r2SCAN predicts that ZrMoN$_{2}$ [P$\bar{6}$m2, #187] has a lattice parameter a of 3.641 Å and a unit-cell parameter c of 4.473 Å.
r2SCAN gives a neutral lithium vacancy (VLi) in Li$_{2}$Mn$_{3}$NbO$_{8}$ [C2/m, #12] (calculated in a cell of 28 atoms) a calculated maximum gap around the Fermi energy of 0.700 eV and a calculated highest occupied to lowest unoccupied eigenvalue gap of 0.000 eV.